| Formula | Symmetry | System | Method | Result |
|---|---|---|---|---|
| Zr2Ta2MoC5 | Cm | - | mBEEF | DOS near E_F (about ±0.4 eV) 0.291 states/eV per atom |
| Mg14CrGa | P-6m2 | - | DFT-LDA | DOS near E_F (about ±0.4 eV) 0.360 states/eV per atom; spin polarization near E_F -7.68 %; highest spin moment of any atom 4.302 μ_B |
| Ti4TaGe3 | C2/c | Al on the Ge site (Al_Ge) (next to 2 Ge and 8 Ti), substitution level 1/12 | hybrid DFT (HSE06) | DOS near E_F (about ±0.4 eV) 0.503 states/eV per atom |
| Pt7Sn | Fm-3m | In on the Sn site (In_Sn), substitution level 1/4 | r2SCAN+SOC | DOS near E_F (about ±0.4 eV) 0.926 states/eV per atom |
| NbSi2 | P3112 | - | DFT-LDA | DOS near E_F (about ±0.4 eV) 0.324 states/eV per atom |
| Ti8N3O2 | C2/m | - | DFT (r2SCAN) | DOS near E_F (about ±0.4 eV) 0.615 states/eV per atom |
| Ta3Ru4Cu | Pmmm | neutral Cu-on-Ta antisite (8-fold site), 32-atom cell | DFT (r2SCAN) | DOS near E_F (about ±0.4 eV) 0.459 states/eV per atom |
| Cr3Se8 | R-3 | neutral Se monovacancy (V_Se) (4-fold site), 33-site supercell | DFT (PBEsol) | DOS near E_F (about ±0.4 eV) 0.240 states/eV per atom; spin polarization near E_F 5.07 %; net spin magnetization integrated over the cell 26.05 μ_B; highest spin moment of any atom 2.934 μ_B |
| Hf2ZrNi | P4/mmm | Y substituting for Hf, 1 in 16 | hybrid DFT (HSE06) | DOS near E_F (about ±0.4 eV) 0.790 states/eV per atom |
| ScPt9Sn2 | P4/mmm | neutral Pt monovacancy (V_Pt) (site 4 of 4), 24-site supercell | HISS | DOS near E_F (about ±0.4 eV) 0.329 states/eV per atom |
| AuInSn | C2/m | - | r2SCAN+SOC | DOS near E_F (about ±0.4 eV) 0.420 states/eV per atom |
| WNbPt2 | C2/m | - | DFT (r2SCAN) | DOS near E_F (about ±0.4 eV) 0.637 states/eV per atom |